Computed values

compound, method, remark, Ea for hopping on the upper terrace [eV], edge-diffusion activation barrier at the lower step edge (hop mechanism) [eV], Ea for step descent by hopping (initial state at the upper step edge) [eV], "EES (hopping), descent saddle relative to terrace saddle [eV]", "activation energy for step descent via the exchange mechanism, starting at the upper edge [eV]", Schwoebel barrier for exchange at the step edge (descent saddle less terrace saddle) [eV]
"a single Cu adatom at a B step (with a triangular microfacet), with Mn in every second site of its edge, of Cu(111)", r²SCAN+rVV10, this method missed its lab check on barriers; the added element's arrangement is assumed, 0.079, 0.555, 0.670, 0.474, 0.121, -0.075